Relaxed structures from a DFT study of these cases:
- MoF6 adsorbed on a full inhibitor layer of aniline (bound by aniline → C6H6N* + ½ H2; 2.7 per nm²) on bare W(110)
- the reaction MoF6 → MoF5* + F* at a full inhibitor layer of aniline (bound by aniline → C6H6N* + ½ H2; 2.7 per nm²) on bare W(110)
- the reaction [C6H6N]* + MoF6 → F* + [C6H6N]MoF5* at a full inhibitor layer of aniline (bound by aniline → C6H6N* + ½ H2; 2.7 per nm²) on bare W(110)
- MoF6 adsorbed on a full inhibitor layer of aniline (bound by aniline → C6H6N* + ½ H2; 2.7 per nm²), less one molecule per cell, on bare W(110)
- the reaction MoF6 → MoF5* + F* at a full inhibitor layer of aniline (bound by aniline → C6H6N* + ½ H2; 2.7 per nm²), less one molecule per cell, on bare W(110)

They can include metastable forms and reference structures, such as a clean host or a free molecule. Learned potentials proposed many of the starting structures, and made any amorphous part.

A slab (C24F6H24MoN4W84, net moment 1.2 μB), relaxed in r2SCAN+rVV10 with the first 42 atoms held:
143
Lattice="12.9382 0 0 -5.9863 11.47 0 0 0 27.5" pbc="T T F"
W 3.862 0.273 6
W 11.586 0.819 6
W 6.373 1.365 6
W 1.159 1.912 6
W 8.883 2.458 6
W 3.669 3.004 6
W -1.545 3.55 6
W 6.179 4.096 6
W 0.965 4.643 6
W 8.69 5.189 6
W 3.476 5.735 6
W -1.738 6.281 6
W 5.986 6.827 6
W 0.772 7.374 6
W 8.497 7.92 6
W 3.283 8.466 6
W -1.931 9.012 6
W 5.793 9.558 6
W 0.579 10.104 6
W -4.635 10.651 6
W 3.09 11.197 6
W 0 0 8.235
W 7.724 0.546 8.235
W 2.51 1.092 8.235
W 10.235 1.639 8.235
W 5.021 2.185 8.235
W -0.193 2.731 8.235
W 7.531 3.277 8.235
W 2.317 3.823 8.235
W 10.042 4.37 8.235
W 4.828 4.916 8.235
W -0.386 5.462 8.235
W 7.338 6.008 8.235
W 2.124 6.554 8.235
W -3.09 7.101 8.235
W 4.635 7.647 8.235
W -0.579 8.193 8.235
W 7.145 8.739 8.235
W 1.931 9.285 8.235
W -3.283 9.832 8.235
W 4.441 10.378 8.235
W -0.772 10.924 8.235
W 3.867 0.263 10.444
W 11.592 0.839 10.448
W -1.543 3.556 10.447
W 0.76 7.397 10.43
W 3.286 8.455 10.439
W 0.593 10.115 10.433
W 3.106 11.176 10.429
W 6.362 1.356 10.481
W 1.155 1.915 10.521
W 8.884 2.462 10.48
W 3.639 3.01 10.47
W 6.2 4.077 10.462
W 0.966 4.645 10.495
W 8.702 5.191 10.484
W 3.462 5.747 10.481
W -1.752 6.28 10.477
W 5.999 6.816 10.456
W 8.498 7.923 10.512
W -1.942 9.012 10.491
W 5.804 9.556 10.511
W -4.629 10.651 10.511
W 7.86 0.52 12.643
W 10.29 1.706 12.574
W 5.002 2.163 12.645
W 4.846 4.868 12.629
W -0.39 5.52 12.569
W -0.557 8.222 12.581
W 4.406 10.415 12.581
W 2.62 1.049 12.693
W -0.167 2.756 12.678
W 7.491 3.275 12.708
W 9.999 4.359 12.665
W 7.311 5.997 12.661
W 2.079 6.566 12.654
W 4.621 7.63 12.711
W 7.052 8.744 12.671
W 1.925 9.251 12.666
W -3.251 9.812 12.705
W -0.713 10.908 12.691
W 12.786 0.01 12.8
W -3.06 7.064 12.795
W 2.292 3.918 12.852
N 6.2 2.127 14.344
H 8.647 1.229 14.414
N 1.002 3.178 14.445
N 2.685 5.574 14.406
F -3.127 8.439 14.414
C 6.527 0.73 14.511
N 10.023 5.556 14.463
C 4.059 6 14.577
C -3.756 11.111 14.626
C 1.004 1.783 14.679
C -5.097 10.434 14.65
C 2.399 10.515 14.658
C 2.274 1.102 14.811
C 5.014 4.935 14.817
C 5.819 7.712 14.809
C 1.443 9.445 14.845
C 0.017 9.808 14.787
C -0.445 11.183 14.845
C 7.937 0.45 14.88
C 6.427 5.293 14.87
H 9.162 5.314 14.949
C 6.846 6.659 14.879
C 4.409 7.381 14.874
C -0.239 1.131 14.964
H -0.902 7.246 15.031
H 7.887 9.413 15.027
H 3.411 10.332 15.038
C 6.665 11.189 15.043
H 6.078 2.621 15.227
H 0.579 3.729 15.19
H -0.669 9.099 15.244
H -2.992 10.591 15.198
H 11.846 1.71 15.293
H 7.095 4.565 15.323
H 2.14 5.522 15.267
H 6.064 8.648 15.297
H 4.661 4.071 15.371
C -1.847 5.367 15.39
H 7.762 6.902 15.408
H 3.715 8.022 15.404
H 2.995 1.534 15.5
H 1.712 8.617 15.491
H 5.815 10.717 15.515
H -1.302 11.452 15.451
C -0.827 6.307 15.558
F 8.293 2.994 16.044
H 10.288 3.514 16.116
C -1.847 4.231 16.216
F 10.118 0.968 16.295
C 0.172 6.112 16.519
H 0.914 6.888 16.676
Mo 8.319 1.251 16.915
C -0.862 4.046 17.17
F 6.494 1.551 17.276
C 0.165 4.984 17.323
F 2.123 11.018 17.67
H -0.91 3.169 17.807
H 0.923 4.847 18.084
F 9.208 2.101 18.359

A slab (C24F6H24MoN4W84), relaxed in r2SCAN+rVV10 with the first 42 atoms held:
143
Lattice="12.9382 0 0 -5.9863 11.47 0 0 0 27.5" pbc="T T F"
W 3.862 0.273 6
W 11.586 0.819 6
W 6.373 1.365 6
W 1.159 1.912 6
W 8.883 2.458 6
W 3.669 3.004 6
W -1.545 3.55 6
W 6.179 4.096 6
W 0.965 4.643 6
W 8.69 5.189 6
W 3.476 5.735 6
W -1.738 6.281 6
W 5.986 6.827 6
W 0.772 7.374 6
W 8.497 7.92 6
W 3.283 8.466 6
W -1.931 9.012 6
W 5.793 9.558 6
W 0.579 10.104 6
W -4.635 10.651 6
W 3.09 11.197 6
W 0 0 8.235
W 7.724 0.546 8.235
W 2.51 1.092 8.235
W 10.235 1.639 8.235
W 5.021 2.185 8.235
W -0.193 2.731 8.235
W 7.531 3.277 8.235
W 2.317 3.823 8.235
W 10.042 4.37 8.235
W 4.828 4.916 8.235
W -0.386 5.462 8.235
W 7.338 6.008 8.235
W 2.124 6.554 8.235
W -3.09 7.101 8.235
W 4.635 7.647 8.235
W -0.579 8.193 8.235
W 7.145 8.739 8.235
W 1.931 9.285 8.235
W -3.283 9.832 8.235
W 4.441 10.378 8.235
W -0.772 10.924 8.235
W 6.188 4.07 10.438
W 0.763 7.396 10.434
W 3.278 8.453 10.441
W 0.585 10.109 10.429
W 3.095 11.172 10.433
W 3.876 0.29 10.46
W 11.59 0.842 10.454
W 6.359 1.36 10.466
W 1.165 1.917 10.533
W 8.884 2.458 10.474
W 3.667 3.01 10.532
W -1.542 3.56 10.452
W 0.973 4.64 10.497
W 8.712 5.191 10.47
W 3.465 5.737 10.495
W -1.754 6.273 10.473
W 5.992 6.828 10.461
W 8.495 7.93 10.475
W -1.941 9.018 10.466
W 5.802 9.561 10.514
W -4.634 10.65 10.507
W 10.284 1.659 12.525
W 7.574 3.236 12.613
W -0.402 5.492 12.571
W 7.28 6.058 12.571
W -0.612 8.189 12.593
W -3.294 9.787 12.624
W 4.388 10.421 12.591
W 7.783 0.54 12.684
W 2.612 1.06 12.707
W -0.154 2.761 12.691
W 10.011 4.408 12.742
W 4.918 4.849 12.686
W 2.069 6.558 12.655
W -3.036 7.119 12.705
W 4.572 7.678 12.679
W 1.904 9.275 12.684
W -0.738 10.903 12.659
W 5.14 2.168 12.796
W 7.07 8.702 12.779
W 6.792 11.468 12.822
W 2.3 3.902 12.865
F 8.744 3.503 14.343
N 2.662 5.596 14.415
N 1.01 3.138 14.469
N -3.026 5.844 14.473
C 0.102 9.499 14.529
C 6.414 5.5 14.644
C 4.019 6.08 14.556
C -5.23 10.404 14.622
C -3.869 11.033 14.564
C 0.967 1.74 14.678
C 6.789 6.933 14.73
C 2.275 10.636 14.75
C 6.165 0.496 14.754
C 7.619 0.482 14.833
C 2.22 1.013 14.824
C 5.027 5.073 14.81
H 8.977 5.658 14.821
H -0.378 6.47 14.811
C 5.683 7.891 14.827
H -0.487 8.616 14.846
C 1.537 9.392 14.82
C -0.598 10.756 14.806
C 4.312 7.461 14.861
C -0.296 1.129 14.982
H 4.469 1.51 14.982
N 5.478 1.721 15.024
H 7.739 9.376 14.996
H 7.113 4.812 15.11
H -3.116 10.446 15.096
H 3.301 10.616 15.123
C 6.561 11.19 15.052
H 0.593 3.698 15.212
H 11.809 1.752 15.291
H 2.164 5.472 15.291
H 3.573 8.085 15.34
H 8.103 1.27 15.398
H 7.649 7.137 15.367
H 5.865 8.808 15.37
H 4.77 4.262 15.469
H 1.853 8.613 15.505
H 5.699 10.73 15.515
H -1.458 10.755 15.463
H 2.837 1.362 15.65
C -2.174 5.516 15.555
C -0.816 5.847 15.601
H 9.168 4.527 16.614
C 10.218 4.801 16.634
C -0.04 5.484 16.701
F 3.937 3.108 16.828
H 0.991 5.817 16.769
F 6.693 3.515 16.858
Mo 5.515 2.096 17.166
F 4.38 0.613 17.376
F 6.952 0.938 17.487
C -1.933 4.421 17.708
C -0.583 4.76 17.754
H 10.552 3.866 18.521
H 0.028 4.489 18.606
F 5.436 2.575 18.976

A slab (C24F6H24MoN4W84), relaxed in r2SCAN+rVV10 with the first 42 atoms held:
143
Lattice="12.9382 0 0 -5.9863 11.47 0 0 0 27.5" pbc="T T F"
W 3.862 0.273 6
W 11.586 0.819 6
W 6.373 1.365 6
W 1.159 1.912 6
W 8.883 2.458 6
W 3.669 3.004 6
W -1.545 3.55 6
W 6.179 4.096 6
W 0.965 4.643 6
W 8.69 5.189 6
W 3.476 5.735 6
W -1.738 6.281 6
W 5.986 6.827 6
W 0.772 7.374 6
W 8.497 7.92 6
W 3.283 8.466 6
W -1.931 9.012 6
W 5.793 9.558 6
W 0.579 10.104 6
W -4.635 10.651 6
W 3.09 11.197 6
W 0 0 8.235
W 7.724 0.546 8.235
W 2.51 1.092 8.235
W 10.235 1.639 8.235
W 5.021 2.185 8.235
W -0.193 2.731 8.235
W 7.531 3.277 8.235
W 2.317 3.823 8.235
W 10.042 4.37 8.235
W 4.828 4.916 8.235
W -0.386 5.462 8.235
W 7.338 6.008 8.235
W 2.124 6.554 8.235
W -3.09 7.101 8.235
W 4.635 7.647 8.235
W -0.579 8.193 8.235
W 7.145 8.739 8.235
W 1.931 9.285 8.235
W -3.283 9.832 8.235
W 4.441 10.378 8.235
W -0.772 10.924 8.235
W 11.588 0.836 10.45
W 6.196 4.076 10.441
W 0.766 7.4 10.434
W 3.281 8.458 10.445
W 0.584 10.11 10.432
W 3.101 11.183 10.444
W 3.872 0.282 10.454
W 6.354 1.351 10.459
W 1.163 1.912 10.533
W 8.89 2.457 10.477
W 3.665 3.004 10.524
W -1.545 3.546 10.46
W 0.973 4.644 10.487
W 8.709 5.203 10.459
W 3.465 5.741 10.491
W -1.754 6.272 10.474
W 5.992 6.83 10.459
W 8.493 7.92 10.484
W -1.941 9.01 10.469
W 5.803 9.56 10.516
W -4.629 10.649 10.5
W 7.503 3.306 12.545
W 10.209 1.679 12.614
W -0.383 5.494 12.576
W 7.301 6.037 12.615
W -0.61 8.178 12.599
W -3.294 9.786 12.629
W 4.385 10.447 12.597
W 7.773 0.573 12.686
W 2.617 1.047 12.72
W -0.117 2.761 12.659
W 10.04 4.391 12.724
W 4.899 4.849 12.658
W 2.075 6.561 12.651
W -3.033 7.096 12.718
W 4.61 7.655 12.697
W 7.072 8.74 12.723
W 1.911 9.278 12.688
W -0.739 10.896 12.656
W 12.779 0.019 12.811
W 5.093 2.144 12.774
W 2.301 3.894 12.864
F 10.118 2.875 14.351
N 2.676 5.574 14.402
N 1.011 3.122 14.462
N 9.894 5.75 14.476
C 0.14 9.487 14.535
C 4.045 6.016 14.563
C -5.213 10.391 14.609
C -3.852 11.022 14.57
C 0.969 1.721 14.665
C 2.295 10.653 14.75
C 6.167 0.489 14.761
C 7.619 0.49 14.84
C 2.225 1.003 14.831
C 5.007 4.959 14.805
C 6.412 5.326 14.761
H 8.959 5.583 14.827
H -0.415 6.439 14.781
C 6.834 6.703 14.829
C 5.787 7.739 14.821
C 1.574 9.4 14.825
C -0.578 10.736 14.801
C 4.388 7.389 14.869
H -0.439 8.597 14.851
C -0.294 1.106 14.969
H 4.463 1.486 14.974
N 5.47 1.704 15.041
H 7.758 9.358 14.966
C 6.578 11.168 15.047
H -3.105 10.442 15.118
H 3.323 10.648 15.12
H 0.582 3.677 15.203
H 7.078 4.578 15.183
H 11.806 1.728 15.265
H 2.172 5.446 15.275
H 8.101 1.274 15.412
H 4.682 4.113 15.384
H 7.719 6.925 15.42
H 3.686 8.033 15.378
H 6.013 8.654 15.353
H 1.919 8.617 15.491
H -1.439 10.718 15.455
H 5.715 10.691 15.492
C -2.184 5.465 15.562
C -0.831 5.814 15.584
H 2.83 1.357 15.661
H 9.184 4.475 16.662
C 10.231 4.768 16.661
C -0.035 5.49 16.683
H 0.991 5.841 16.731
F 3.884 3.054 16.848
F 6.645 3.456 16.997
Mo 5.447 2.029 17.199
F 4.304 0.542 17.339
F 6.873 0.854 17.504
C -1.903 4.425 17.736
C -0.558 4.784 17.758
H 10.604 3.88 18.566
H 0.066 4.54 18.608
F 5.307 2.451 19.02

A slab (C24H24N4W84), relaxed in r2SCAN+rVV10 with the first 42 atoms held:
136
Lattice="12.9382 0 0 -5.9863 11.47 0 0 0 25" pbc="T T F"
W 3.862 0.273 6
W 11.586 0.819 6
W 6.373 1.365 6
W 1.159 1.912 6
W 8.883 2.458 6
W 3.669 3.004 6
W -1.545 3.55 6
W 6.179 4.096 6
W 0.965 4.643 6
W 8.69 5.189 6
W 3.476 5.735 6
W -1.738 6.281 6
W 5.986 6.827 6
W 0.772 7.374 6
W 8.497 7.92 6
W 3.283 8.466 6
W -1.931 9.012 6
W 5.793 9.558 6
W 0.579 10.104 6
W -4.635 10.651 6
W 3.09 11.197 6
W 0 0 8.235
W 7.724 0.546 8.235
W 2.51 1.092 8.235
W 10.235 1.639 8.235
W 5.021 2.185 8.235
W -0.193 2.731 8.235
W 7.531 3.277 8.235
W 2.317 3.823 8.235
W 10.042 4.37 8.235
W 4.828 4.916 8.235
W -0.386 5.462 8.235
W 7.338 6.008 8.235
W 2.124 6.554 8.235
W -3.09 7.101 8.235
W 4.635 7.647 8.235
W -0.579 8.193 8.235
W 7.145 8.739 8.235
W 1.931 9.285 8.235
W -3.283 9.832 8.235
W 4.441 10.378 8.235
W -0.772 10.924 8.235
W 3.871 0.272 10.445
W 0.76 7.403 10.433
W 3.288 8.452 10.444
W 0.59 10.108 10.432
W 3.115 11.17 10.418
W 11.591 0.84 10.462
W 6.351 1.363 10.464
W 1.153 1.915 10.527
W 8.889 2.463 10.48
W 3.637 3.012 10.481
W -1.551 3.553 10.453
W 6.199 4.077 10.46
W 0.964 4.646 10.495
W 8.695 5.185 10.479
W 3.461 5.743 10.485
W -1.754 6.291 10.478
W 5.996 6.819 10.461
W 8.493 7.92 10.494
W -1.935 9.022 10.485
W 5.809 9.553 10.517
W -4.629 10.653 10.506
W 7.852 0.532 12.584
W 10.258 1.714 12.606
W 4.846 4.865 12.635
W -0.388 5.518 12.555
W -0.602 8.245 12.629
W -3.283 9.8 12.645
W 4.406 10.415 12.579
W 2.629 1.066 12.7
W 5.032 2.158 12.653
W -0.179 2.77 12.686
W 7.511 3.28 12.714
W 9.99 4.368 12.674
W 7.3 5.994 12.655
W 2.071 6.567 12.657
W -3.037 7.109 12.722
W 4.622 7.629 12.715
W 7.098 8.734 12.704
W 1.924 9.243 12.672
W -0.688 10.932 12.705
W 12.788 0.012 12.829
W 2.276 3.903 12.858
N 6.294 2.153 14.363
N 2.671 5.565 14.413
C 6.634 0.754 14.549
N 0.996 3.124 14.464
N 9.951 5.703 14.462
C 4.046 5.986 14.583
C -5.098 10.382 14.627
C -3.747 11.051 14.586
C 8.051 0.478 14.744
C 1.004 1.722 14.69
C 2.47 10.537 14.67
C 2.284 1.042 14.816
C 4.995 4.913 14.82
C 5.81 7.696 14.82
C 1.517 9.464 14.849
C 0.09 9.819 14.76
C -0.367 11.204 14.846
C 6.411 5.272 14.85
H 9.046 5.467 14.857
C 6.837 6.641 14.876
C 4.4 7.365 14.878
C -0.231 1.07 15.016
H -0.731 7.056 15.047
H 7.885 9.353 14.991
H 3.494 10.343 15.017
H -2.963 10.505 15.121
C 6.674 11.131 15.073
H 6.044 2.638 15.226
H 0.594 3.676 15.22
H -0.596 9.093 15.2
H 8.661 1.191 15.291
H 11.859 1.672 15.322
H 7.081 4.546 15.303
H 2.131 5.509 15.275
H 6.06 8.622 15.323
H 4.638 4.054 15.38
C -2.02 5.398 15.448
H 7.742 6.875 15.429
H 3.703 8.012 15.396
H 2.996 1.456 15.526
H 1.782 8.619 15.477
H 5.832 10.627 15.528
H -1.221 11.464 15.463
C -0.866 6.163 15.644
H 9.816 3.692 16.147
C -2.231 4.296 16.296
C 0.051 5.83 16.643
H 0.909 6.475 16.806
C -1.316 3.967 17.282
C -0.16 4.73 17.462
H -1.504 3.111 17.92
H 0.545 4.481 18.245

A slab (C24F6H24MoN4W84, net moment 1.3 μB), relaxed in r2SCAN+rVV10 with the first 42 atoms held:
143
Lattice="12.9382 0 0 -5.9863 11.47 0 0 0 27.5" pbc="T T F"
W 3.862 0.273 6
W 11.586 0.819 6
W 6.373 1.365 6
W 1.159 1.912 6
W 8.883 2.458 6
W 3.669 3.004 6
W -1.545 3.55 6
W 6.179 4.096 6
W 0.965 4.643 6
W 8.69 5.189 6
W 3.476 5.735 6
W -1.738 6.281 6
W 5.986 6.827 6
W 0.772 7.374 6
W 8.497 7.92 6
W 3.283 8.466 6
W -1.931 9.012 6
W 5.793 9.558 6
W 0.579 10.104 6
W -4.635 10.651 6
W 3.09 11.197 6
W 0 0 8.235
W 7.724 0.546 8.235
W 2.51 1.092 8.235
W 10.235 1.639 8.235
W 5.021 2.185 8.235
W -0.193 2.731 8.235
W 7.531 3.277 8.235
W 2.317 3.823 8.235
W 10.042 4.37 8.235
W 4.828 4.916 8.235
W -0.386 5.462 8.235
W 7.338 6.008 8.235
W 2.124 6.554 8.235
W -3.09 7.101 8.235
W 4.635 7.647 8.235
W -0.579 8.193 8.235
W 7.145 8.739 8.235
W 1.931 9.285 8.235
W -3.283 9.832 8.235
W 4.441 10.378 8.235
W -0.772 10.924 8.235
W 11.587 0.836 10.449
W 6.194 4.073 10.442
W 0.766 7.4 10.435
W 3.282 8.458 10.445
W 0.585 10.109 10.431
W 3.102 11.182 10.443
W 3.873 0.285 10.455
W 6.354 1.351 10.459
W 1.162 1.914 10.53
W 8.89 2.455 10.477
W 3.664 3.006 10.521
W -1.545 3.547 10.461
W 0.972 4.646 10.487
W 8.709 5.203 10.459
W 3.466 5.741 10.492
W -1.755 6.273 10.474
W 5.992 6.829 10.46
W 8.492 7.92 10.484
W -1.942 9.01 10.468
W 5.804 9.56 10.516
W -4.628 10.648 10.499
W 7.502 3.3 12.544
W 10.209 1.678 12.613
W -0.384 5.496 12.579
W 7.299 6.034 12.613
W -0.61 8.18 12.598
W -3.296 9.788 12.629
W 4.387 10.445 12.597
W 7.776 0.57 12.687
W 2.615 1.052 12.711
W -0.117 2.761 12.659
W 10.039 4.392 12.72
W 4.901 4.843 12.663
W 2.075 6.563 12.652
W -3.033 7.097 12.718
W 4.609 7.656 12.695
W 7.073 8.736 12.726
W 1.912 9.28 12.689
W -0.737 10.895 12.652
W 12.778 0.016 12.808
W 5.097 2.139 12.798
W 2.301 3.895 12.86
F 10.111 2.879 14.345
N 2.678 5.573 14.398
N 1.011 3.133 14.46
N 9.898 5.753 14.472
C 0.137 9.491 14.538
C 4.046 6.018 14.559
C -5.211 10.402 14.611
C -3.851 11.036 14.568
C 6.158 0.495 14.747
C 0.968 1.734 14.665
C 7.611 0.497 14.84
C 2.224 1.017 14.823
C 5.01 4.964 14.808
C 6.414 5.338 14.758
H 8.966 5.584 14.833
H -0.419 6.477 14.769
C 6.829 6.72 14.823
C 5.777 7.749 14.826
C 1.571 9.408 14.828
C -0.583 10.741 14.795
C 2.287 10.663 14.761
C 4.383 7.392 14.87
H -0.44 8.603 14.859
C -0.295 1.118 14.963
H 4.462 1.463 15.032
N 5.459 1.709 15
H 7.761 9.371 14.974
C 6.579 11.179 15.044
H -3.101 10.46 15.115
H 3.313 10.66 15.135
H 0.584 3.69 15.201
H 7.08 4.598 15.193
H 11.804 1.738 15.261
H 2.182 5.426 15.273
H 8.08 1.282 15.422
H 4.686 4.125 15.403
H 7.713 6.943 15.414
H 3.675 8.032 15.376
H 6.001 8.666 15.355
C -2.166 5.462 15.547
H 1.917 8.626 15.494
H -1.44 10.727 15.456
H 5.717 10.703 15.493
H 2.836 1.381 15.645
C -0.819 5.832 15.564
H 9.227 4.426 16.634
C 10.268 4.739 16.637
C -0.011 5.506 16.655
H 1.007 5.878 16.704
F 3.903 3.137 16.895
F 6.72 3.425 16.94
Mo 5.466 2.062 17.232
F 4.267 0.612 17.303
F 6.846 0.798 17.523
C -1.854 4.393 17.701
C -0.515 4.776 17.722
H 10.667 3.828 18.526
H 0.118 4.532 18.565
F 5.406 2.48 19.062

A slab (C18F6H18MoN3W84), relaxed in r2SCAN+rVV10 with the first 42 atoms held:
130
Lattice="12.9382 0 0 -5.9863 11.47 0 0 0 25" pbc="T T F"
W 3.862 0.273 6
W 11.586 0.819 6
W 6.373 1.365 6
W 1.159 1.912 6
W 8.883 2.458 6
W 3.669 3.004 6
W -1.545 3.55 6
W 6.179 4.096 6
W 0.965 4.643 6
W 8.69 5.189 6
W 3.476 5.735 6
W -1.738 6.281 6
W 5.986 6.827 6
W 0.772 7.374 6
W 8.497 7.92 6
W 3.283 8.466 6
W -1.931 9.012 6
W 5.793 9.558 6
W 0.579 10.104 6
W -4.635 10.651 6
W 3.09 11.197 6
W 0 0 8.235
W 7.724 0.546 8.235
W 2.51 1.092 8.235
W 10.235 1.639 8.235
W 5.021 2.185 8.235
W -0.193 2.731 8.235
W 7.531 3.277 8.235
W 2.317 3.823 8.235
W 10.042 4.37 8.235
W 4.828 4.916 8.235
W -0.386 5.462 8.235
W 7.338 6.008 8.235
W 2.124 6.554 8.235
W -3.09 7.101 8.235
W 4.635 7.647 8.235
W -0.579 8.193 8.235
W 7.145 8.739 8.235
W 1.931 9.285 8.235
W -3.283 9.832 8.235
W 4.441 10.378 8.235
W -0.772 10.924 8.235
W 3.876 0.271 10.438
W 3.282 8.452 10.437
W 0.589 10.103 10.431
W 3.111 11.166 10.423
W 11.591 0.84 10.453
W 6.359 1.361 10.465
W 1.157 1.92 10.52
W 8.893 2.472 10.482
W 3.645 3.009 10.475
W -1.535 3.58 10.469
W 6.204 4.078 10.464
W 0.964 4.644 10.502
W 8.703 5.195 10.48
W 3.462 5.742 10.476
W -1.762 6.277 10.471
W 5.996 6.819 10.459
W 0.745 7.379 10.456
W 8.485 7.911 10.485
W -1.938 9.011 10.484
W 5.804 9.551 10.511
W -4.626 10.654 10.495
W 7.849 0.516 12.604
W 10.275 1.667 12.56
W 4.854 4.859 12.63
W 2.105 6.567 12.621
W -0.605 8.242 12.599
W -3.299 9.855 12.613
W 4.402 10.397 12.581
W 2.629 1.081 12.696
W 5.024 2.157 12.654
W -0.162 2.744 12.67
W 7.504 3.26 12.679
W -0.436 5.496 12.717
W 7.319 5.994 12.675
W 4.634 7.624 12.71
W 7.087 8.743 12.679
W 1.923 9.236 12.671
W -0.689 10.923 12.7
W 12.791 0.007 12.809
W 2.289 3.891 12.841
W 10.04 4.393 12.764
W -3.132 7.12 12.768
N 6.267 2.115 14.353
N 2.68 5.56 14.382
C 6.597 0.713 14.549
N 0.986 3.123 14.455
C 4.051 5.972 14.579
C -5.096 10.38 14.617
C -3.754 11.057 14.581
C 0.992 1.73 14.685
F 9.709 3.94 14.723
F -0.011 5.658 14.694
F -3.15 7.606 14.744
C 2.425 10.502 14.737
C 8.012 0.44 14.77
C 2.268 1.047 14.811
C 5.005 4.898 14.812
C 5.816 7.672 14.839
C 0.041 9.78 14.774
C -0.404 11.165 14.849
C 6.417 5.26 14.877
C 6.833 6.617 14.902
C 4.409 7.347 14.88
C 1.467 9.438 14.863
C -0.249 1.07 14.986
H 7.894 9.352 14.988
C 6.666 11.127 15.044
H 3.439 10.301 15.095
H -2.972 10.508 15.112
H 6.109 2.632 15.218
H 0.5 3.681 15.16
H 2.095 5.56 15.217
Mo -2.092 5.745 15.18
H -0.632 9.03 15.198
H 8.607 1.161 15.323
H 11.847 1.67 15.318
H 7.121 4.548 15.299
H 6.069 8.604 15.329
H 4.638 4.033 15.356
H 7.772 6.832 15.398
H 3.704 7.996 15.383
H 1.719 8.556 15.443
H -1.269 11.433 15.445
H 2.977 1.469 15.517
H 5.83 10.62 15.508
F -1.3 4.327 16.178
F -1.225 7.124 16.168
F 9.346 5.781 16.318

A slab (C18F6H18MoN3W84), relaxed in r2SCAN+rVV10 with the first 42 atoms held:
130
Lattice="12.9382 0 0 -5.9863 11.47 0 0 0 25" pbc="T T F"
W 3.862 0.273 6
W 11.586 0.819 6
W 6.373 1.365 6
W 1.159 1.912 6
W 8.883 2.458 6
W 3.669 3.004 6
W -1.545 3.55 6
W 6.179 4.096 6
W 0.965 4.643 6
W 8.69 5.189 6
W 3.476 5.735 6
W -1.738 6.281 6
W 5.986 6.827 6
W 0.772 7.374 6
W 8.497 7.92 6
W 3.283 8.466 6
W -1.931 9.012 6
W 5.793 9.558 6
W 0.579 10.104 6
W -4.635 10.651 6
W 3.09 11.197 6
W 0 0 8.235
W 7.724 0.546 8.235
W 2.51 1.092 8.235
W 10.235 1.639 8.235
W 5.021 2.185 8.235
W -0.193 2.731 8.235
W 7.531 3.277 8.235
W 2.317 3.823 8.235
W 10.042 4.37 8.235
W 4.828 4.916 8.235
W -0.386 5.462 8.235
W 7.338 6.008 8.235
W 2.124 6.554 8.235
W -3.09 7.101 8.235
W 4.635 7.647 8.235
W -0.579 8.193 8.235
W 7.145 8.739 8.235
W 1.931 9.285 8.235
W -3.283 9.832 8.235
W 4.441 10.378 8.235
W -0.772 10.924 8.235
W 3.878 0.265 10.431
W 0.593 10.097 10.437
W 3.113 11.164 10.414
W 11.586 0.836 10.455
W 6.356 1.367 10.457
W 1.143 1.908 10.501
W 8.884 2.457 10.471
W 3.653 3.013 10.466
W -1.539 3.587 10.475
W 6.196 4.089 10.486
W 0.959 4.652 10.5
W 8.682 5.177 10.466
W 3.47 5.744 10.482
W -1.754 6.298 10.459
W 5.994 6.813 10.475
W 0.756 7.362 10.503
W 8.49 7.915 10.479
W 3.278 8.443 10.456
W -1.918 9.029 10.481
W 5.808 9.558 10.499
W -4.624 10.658 10.49
W 7.851 0.537 12.573
W 10.252 1.711 12.601
W 5.03 2.162 12.643
W -0.205 2.743 12.636
W 9.992 4.384 12.593
W -3.109 7.128 12.603
W -0.623 8.232 12.642
W -3.283 9.831 12.647
W 4.411 10.432 12.581
W 2.65 1.025 12.681
W 7.501 3.282 12.721
W 2.322 3.813 12.693
W 4.791 4.889 12.703
W 7.332 6.004 12.734
W 2.118 6.491 12.726
W 4.64 7.669 12.703
W 7.121 8.773 12.662
W 1.92 9.242 12.706
W -0.667 10.937 12.713
W 12.828 0.018 12.814
W -0.441 5.534 12.829
N 1.06 3.126 14.326
N 6.239 2.168 14.37
C 6.615 0.778 14.538
C 1.094 1.74 14.626
C 2.519 10.648 14.598
C -3.626 11.095 14.62
C 8.046 0.565 14.713
F -0.385 5.405 14.726
C 6.067 7.697 14.698
C 0.177 9.817 14.735
C -4.95 10.411 14.691
C 2.385 1.093 14.798
C 3.975 6.373 14.789
C -0.339 11.186 14.842
C 4.741 5.134 14.882
C 6.194 5.24 14.873
C 6.886 6.493 14.878
C 4.629 7.643 14.89
C 1.623 9.529 14.852
H 3.56 10.51 14.933
C -0.133 1.081 14.985
N 2.557 6.366 14.963
H 2.277 7.353 15.007
H 0.686 3.727 15.06
H 6.483 8.602 15.123
H -4.877 9.403 15.087
C 6.805 11.144 15.086
H 5.96 2.634 15.233
H -0.455 9.039 15.177
H -2.833 10.572 15.153
H 8.628 1.292 15.27
H 11.962 1.675 15.315
H 6.744 4.404 15.285
H 4.293 4.311 15.422
H 4.121 8.443 15.411
H 3.074 1.561 15.495
H 7.794 6.565 15.467
H -1.176 11.41 15.495
H 5.976 10.632 15.556
H 1.902 8.86 15.662
F 2.56 4.166 16.439
F 0.552 7.178 16.568
Mo 1.815 5.833 16.909
F 0.241 4.86 17.161
F 3.004 7.245 17.339
F 2.273 5.427 18.658
